First-principles data

Lithium at the gallium position (LiGa) in zinc-blende GaAs (charge-state-specific ground-state geometry) was studied in HSE, where its principal value of the isotropic elastic dipole tensor, P, for q = -2 and EF = E_VBM (positive = expansive) equals -0.1 eV.